* Ba2Bi (space group I4/mmm): RPBE density of electronic states g(E) within roughly 0.2 eV on either side of the Fermi level 0.565 states/eV per atom
* Mo (molybdenum): DFT (LDA) density of electronic states g(E) within roughly 0.2 eV on either side of the Fermi level 0.623 states/eV per atom, mean carrier speed at the Fermi energy 8.095 10⁵ m/s, G_Hill 129.2 GPa, Young's modulus (Voigt–Reuss–Hill average) 338.2 GPa, elastic constant C11 517.4 GPa, elastic constant C12 183.6 GPa [measured: shear modulus = 120 GPa (bcc), Young's modulus = 343 GPa (bcc), C11 = 460 GPa (bcc), C12 = 176 GPa (bcc)]
* K2TaNbS6 (space group P4/mmm): DFT (LDA) (remark: doubtful) density of electronic states g(E) within roughly 0.2 eV on either side of the Fermi level 0.334 states/eV per atom
* Sn2Si2CGe3 (space group R3m), at 2 GPa: DFT-PBEsol density of electronic states g(E) within roughly 0.2 eV on either side of the Fermi level 0.255 states/eV per atom
* C15 CaNi2, (001) biaxial strain, ε_∥ = +2.4%, ε_⊥ = 0: DFT (LDA) density of electronic states g(E) within roughly 0.2 eV on either side of the Fermi level 0.958 states/eV per atom, E(ε) − E(0) 12.83 meV per atom, mean in-plane normal stress in the tension-positive convention 5.681 GPa
* HfZrN2 (space group P-6m2), +0.75% isotropic strain within the (10-10) plane: DFT-r2SCAN density of electronic states g(E) within roughly 0.2 eV on either side of the Fermi level 0.256 states/eV per atom
* CoAl (cobalt aluminide) (space group R-3m): DFT-PBE (remark: doubtful) density of electronic states g(E) within roughly 0.2 eV on either side of the Fermi level 0.876 states/eV per atom, mean carrier speed at the Fermi energy 2.504 10⁵ m/s
* BaLaZr2O6 (space group Fm-3m): DFT-PBE (remark: doubtful) density of electronic states g(E) within roughly 0.2 eV on either side of the Fermi level 0.363 states/eV per atom